According to r2SCAN+rVV10, an O dangling bond (backed by two Hf) with F in place of the O near the interface of amorphous HfO2 on monolayer MoS2 (z = 1.2 Å into amorphous HfO2, with z = 0 at interface 1) (remark: one site in one model; shallow levels aren't counted) has a stable charge state across the band gap of monolayer MoS2 of 0.00 e.